crystal; symmetry; system; functional; result
La2MnN3; P1; -; r2SCAN meta-GGA; total magnetic moment per atom 0.25 μ_B/atom
ZnGa4Sb4Te; R3m; -; r2SCAN meta-GGA; formation energy per atom -0.29 eV per atom
Ta4Ga2C; Pbam; (001) surface; r2SCAN meta-GGA; E_surf 2.53 J/m2
α-SrAl2O4 (001) surface; -; -; r²SCAN+rVV10; E_surf 1.44 J/m2